{"formula": "cubic HfTa3CN3", "sg": "Pm-3m", "xc": "HSE03", "mean atomic volume [Å^3/atom]": 10.9}
{"formula": "orthorhombic Pd5Ag3", "sg": "Cmmm", "xc": "WC", "N(E) within ~0.2 eV of E_F [states/eV per atom]": 0.846}
{"formula": "MnIr", "sg": "Pmma", "xc": "DFT (r2SCAN)", "N(E) within ~0.4 eV of E_F [states/eV per atom]": 0.907, "maximum site-projected spin moment [μB]": 3.489}
{"formula": "RhIn2", "sg": "P4/mmm", "xc": "DFT (PBEsol)", "remark": "without LO-TO splitting", "top zone-centre optical mode [cm⁻¹]": 216}